crystal & case & method & remark & mean E$_{seg}$ per solute from the lowest-energy site in bulk Cu, negative if bound [eV] \\
\hline
C at the asymmetric 35.4° grain boundary (1 -4 1)/(-11 -4 5) (Σ27) in fcc Cu & lowest arrangement found, 4.92 solute atoms per nm² & r²SCAN & not checked against measurements; a lower structure may exist & -1.28 \\